DFT results

MS1 gives MoNb$_{2}$Ta$_{2}$P$_{5}$ in P-6m2, No. 187 (P-6m2 ordering, 7% unlike pairs) (remark: doubtful: it includes the strain energy of another functional's geometry) an energy relative to the P-6m2 ordering with 13% unlike pairs of -2.636 meV/atom.